DFT results

amorphous SiO2 with 4.1 Si-CH3 per nm², C atom (in CHF2; bonded to H and 2 F, and to C of the surface) of reacted CF2 (turned into CHF2 (with H from the slab, on C)), coverage 0.69 per nm²
functional: PBEsol ΔSCF on r2SCAN+rVV10 geometries
remark: its lab check passed, but had no case like this; one small patch, and a learned potential made the glass; other products may be lower
C 1s BE (vs. E_vac of the adsorbate-free surface, one-point calibration to experiment): 294.44 eV